Calculated properties

crystal, space group, functional, result
orthorhombic Ca2Rh5B4, Fmmm, r2SCAN, calcium 3d density of states at the Fermi energy per eV per calcium atom 0.17; rhodium 4d density of states at the Fermi energy per eV per rhodium atom 0.36; boron 2p density of states at the Fermi energy per eV per boron atom 0.39
Sc5Ti, Cmmm, r2SCAN, scandium 3d density of states at the Fermi energy per eV per scandium atom 0.78; titanium 3d density of states at the Fermi energy per eV per titanium atom 0.74
cubic NaIr4P12, Im-3, r2SCAN, iridium 5d density of states at the Fermi energy per eV per iridium atom 0.40; phosphorus 3p density of states at the Fermi energy per eV per phosphorus atom 0.30
tetragonal Ba2In4Sn3Ge, P-4m2, r2SCAN, germanium 4p density of states at the Fermi energy per eV per germanium atom 0.48
Ti2MoS4, C2/m, r2SCAN, titanium 3d density of states at the Fermi energy per eV per titanium atom 0.73; molybdenum 4d density of states at the Fermi energy per eV per molybdenum atom 0.54; sulfur 3p density of states at the Fermi energy per eV per sulfur atom 0.056
V3Sn, Pm-3n, r2SCAN, vanadium 3d density of states at the Fermi energy per eV per vanadium atom 0.20; tin 5s density of states at the Fermi energy per eV per tin atom 0.003; tin 5p density of states at the Fermi energy per eV per tin atom 0.040
tetragonal Mg4AgIn5, P4/mmm, r2SCAN, silver 4d density of states at the Fermi energy per eV per silver atom 0.049; indium 5s density of states at the Fermi energy per eV per indium atom 0.096; indium 5p density of states at the Fermi energy per eV per indium atom 0.38
Ce3Ag4Ge4, Immm, r2SCAN, cerium 5d density of states at the Fermi energy per eV per cerium atom 0.43; cerium 4f density of states at the Fermi energy per eV per cerium atom 0.68; silver 4d density of states at the Fermi energy per eV per silver atom 0.061; germanium 4s density of states at the Fermi energy per eV per germanium atom 0.014; germanium 4p density of states at the Fermi energy per eV per germanium atom 0.25
BaCo2GeAs, I4mm, r2SCAN, barium 5d density of states at the Fermi energy per eV per barium atom 0.28; cobalt 3d density of states at the Fermi energy per eV per cobalt atom 0.73; germanium 4s density of states at the Fermi energy per eV per germanium atom 0.021; germanium 4p density of states at the Fermi energy per eV per germanium atom 0.31; arsenic 4s density of states at the Fermi energy per eV per arsenic atom 0.020; arsenic 4p density of states at the Fermi energy per eV per arsenic atom 0.27
tetragonal Nb2CrMn5B2, P4/mbm, r2SCAN, niobium 4d density of states at the Fermi energy per eV per niobium atom 0.61; chromium 3d density of states at the Fermi energy per eV per chromium atom 0.65; manganese 3d density of states at the Fermi energy per eV per manganese atom 0.60; boron 2p density of states at the Fermi energy per eV per boron atom 0.14
orthorhombic YAg2Sn, Pmmn, r2SCAN, yttrium 4d density of states at the Fermi energy per eV per yttrium atom 0.83; silver 4d density of states at the Fermi energy per eV per silver atom 0.045; tin 5s density of states at the Fermi energy per eV per tin atom 0.018; tin 5p density of states at the Fermi energy per eV per tin atom 0.30
Th2Ni7, R-3m, r2SCAN, thorium 6d density of states at the Fermi energy per eV per thorium atom 0.39; thorium 5f density of states at the Fermi energy per eV per thorium atom 0.13; nickel 3d density of states at the Fermi energy per eV per nickel atom 0.69
tetragonal HfNi15Si4, P4/mmm, r2SCAN, hafnium 5d density of states at the Fermi energy per eV per hafnium atom 0.090; nickel 3d density of states at the Fermi energy per eV per nickel atom 0.55; silicon 3p density of states at the Fermi energy per eV per silicon atom 0.12
orthorhombic YMg6Ag6, Immm, r2SCAN, yttrium 4d density of states at the Fermi energy per eV per yttrium atom 1.71; silver 4d density of states at the Fermi energy per eV per silver atom 0.039
tetragonal Hf6MoPt, I4/mmm, r2SCAN, hafnium 5d density of states at the Fermi energy per eV per hafnium atom 0.96; molybdenum 4d density of states at the Fermi energy per eV per molybdenum atom 0.89; platinum 5d density of states at the Fermi energy per eV per platinum atom 0.35
tetragonal Hf2Rh, I4/mmm, r2SCAN, hafnium 5d density of states at the Fermi energy per eV per hafnium atom 0.55; rhodium 4d density of states at the Fermi energy per eV per rhodium atom 0.62
orthorhombic Pd2HfGa, Pmmn, r2SCAN, palladium 4d density of states at the Fermi energy per eV per palladium atom 0.39; hafnium 5d density of states at the Fermi energy per eV per hafnium atom 0.76; gallium 4s density of states at the Fermi energy per eV per gallium atom 0.039; gallium 4p density of states at the Fermi energy per eV per gallium atom 0.58
BaIn2, Imma, r2SCAN, barium 5d density of states at the Fermi energy per eV per barium atom 0.17; indium 5s density of states at the Fermi energy per eV per indium atom 0.036; indium 5p density of states at the Fermi energy per eV per indium atom 0.14
monoclinic Mg3PtBi, P21/m, r2SCAN, platinum 5d density of states at the Fermi energy per eV per platinum atom 0.14; bismuth 6s density of states at the Fermi energy per eV per bismuth atom 0.025; bismuth 6p density of states at the Fermi energy per eV per bismuth atom 0.24
Sc5Zn4Al, P4/mmm, r2SCAN, scandium 3d density of states at the Fermi energy per eV per scandium atom 1.05; zinc 3d density of states at the Fermi energy per eV per zinc atom 0.020; aluminum 3p density of states at the Fermi energy per eV per aluminum atom 0.17
orthorhombic In6SnBi2, Amm2, r²SCAN+rVV10, indium 5s density of states at the Fermi energy per eV per indium atom 0.13; indium 5p density of states at the Fermi energy per eV per indium atom 0.25; tin 5s density of states at the Fermi energy per eV per tin atom 0.083; tin 5p density of states at the Fermi energy per eV per tin atom 0.30; bismuth 6s density of states at the Fermi energy per eV per bismuth atom 0.042; bismuth 6p density of states at the Fermi energy per eV per bismuth atom 0.41
orthorhombic Ba2CaAlSi2, Ibam, r2SCAN, barium 5d density of states at the Fermi energy per eV per barium atom 0.80; calcium 3d density of states at the Fermi energy per eV per calcium atom 0.32; aluminum 3p density of states at the Fermi energy per eV per aluminum atom 0.15; silicon 3p density of states at the Fermi energy per eV per silicon atom 0.11
rhombohedral Rh4CuGa3, R-3m, r2SCAN, rhodium 4d density of states at the Fermi energy per eV per rhodium atom 0.50; copper 3d density of states at the Fermi energy per eV per copper atom 0.26; gallium 4s density of states at the Fermi energy per eV per gallium atom 0.014; gallium 4p density of states at the Fermi energy per eV per gallium atom 0.096
monoclinic Ta6Nb3Pt, P21/m, r2SCAN, tantalum 5d density of states at the Fermi energy per eV per tantalum atom 0.82; niobium 4d density of states at the Fermi energy per eV per niobium atom 0.86; platinum 5d density of states at the Fermi energy per eV per platinum atom 0.30
Nb12Zn3Al, Pmmm, r2SCAN, niobium 4d density of states at the Fermi energy per eV per niobium atom 1.17; zinc 3d density of states at the Fermi energy per eV per zinc atom 0.038; aluminum 3p density of states at the Fermi energy per eV per aluminum atom 0.28
Sc3MgN, P21/m, r2SCAN, scandium 3d density of states at the Fermi energy per eV per scandium atom 0.81; nitrogen 2p density of states at the Fermi energy per eV per nitrogen atom 0.045
triclinic CaLa7Y4, P-1, r2SCAN, calcium 3d density of states at the Fermi energy per eV per calcium atom 0.32; lanthanum 5d density of states at the Fermi energy per eV per lanthanum atom 0.93; lanthanum 4f density of states at the Fermi energy per eV per lanthanum atom 0.098; yttrium 4d density of states at the Fermi energy per eV per yttrium atom 0.94
orthorhombic RuI2Br, Ama2, r²SCAN+rVV10, ruthenium 4d density of states at the Fermi energy per eV per ruthenium atom 1.07; iodine 5p density of states at the Fermi energy per eV per iodine atom 0.29; bromine 4p density of states at the Fermi energy per eV per bromine atom 0.15
Ti6Mn5In, Immm, r2SCAN, titanium 3d density of states at the Fermi energy per eV per titanium atom 0.92; manganese 3d density of states at the Fermi energy per eV per manganese atom 0.77; indium 5s density of states at the Fermi energy per eV per indium atom 0.037; indium 5p density of states at the Fermi energy per eV per indium atom 0.40
orthorhombic Ni2Pt, Pnma, r2SCAN, nickel 3d density of states at the Fermi energy per eV per nickel atom 0.73; platinum 5d density of states at the Fermi energy per eV per platinum atom 0.36
Sr2CuHfS5, Cmc21, r2SCAN, strontium 4d density of states at the Fermi energy per eV per strontium atom 0.035; copper 3d density of states at the Fermi energy per eV per copper atom 0.81; hafnium 5d density of states at the Fermi energy per eV per hafnium atom 0.078; sulfur 3p density of states at the Fermi energy per eV per sulfur atom 0.39
orthorhombic Zr5Mn4Ga, Pmmm, r2SCAN, zirconium 4d density of states at the Fermi energy per eV per zirconium atom 0.88; manganese 3d density of states at the Fermi energy per eV per manganese atom 0.38; gallium 4s density of states at the Fermi energy per eV per gallium atom 0.022; gallium 4p density of states at the Fermi energy per eV per gallium atom 0.27